DFT results

- As substituting for Si at the coincidence interface of C54 TiSi2(001) with Ru(0001), most stable site, one solute atom per 0.79 nm², matched at 1:3 surface cells, rotated by 29.9°, Ru strained by 2% and 1.4%, with a the shortest axis and c the longest: r²SCAN (remark: an idealized interface, with no sites tried inside the Ru) shortest As-Ti distance from the solute 2.52 Å, shortest As-Si distance from the solute 2.58 Å, Bader charge of the As solute -0.96 e, Voronoi volume of the As solute 14.6 Å³